Computed values

Calculations on GaAl5AsP5 in Cm with DFT (r2SCAN) (remark: doubtful: it includes the strain energy of another functional's geometry) yield an excess enthalpy over a mechanical mixture of C2/m GaAl5As6 and C2/m GaAl5P6 of 6.345 meV/atom.